Computed values

| Formula | Symmetry | System | Functional | Remark | Result |
|---|---|---|---|---|---|
| Y₂IrGa₃ | Cm, No. 8 | - | LDA | doubtful: it includes the strain energy of another functional's geometry | enthalpy of formation -0.81 eV per atom |
| Ca₂V₂O₇ | P-1, No. 2 | - | r²SCAN | without LO-TO splitting | highest optical phonon frequency at Γ 945 cm-1 |
| FeS | P4/nmm | -2% uniaxial strain along [100] | PBEsol+DMFT | - | largest screened d-shell local moment in the paramagnetic phase 0.247 μ_B; highest instantaneous on-site magnetic moment of the d electrons 1.797 μ_B; mass enhancement m*/m 1.440 |
| LiRuF₆ | P312, No. 149 | - | GAM | - | maximum spin magnetic moment on a single atom 2.188 μ_B |